We ran PBE on As-site Si (site 3 of 3) in ordered AlAs0.5Sb0.5 (P1, triclinic) (sublattice concentration 1/6) and found that its energy of substitution is 1.61 eV.
When Mn (Fm-3m, cubic) is calculated with WC (remark: doubtful), the density of states within about 0.4 eV of the Fermi energy is 1.434 states/eV per atom.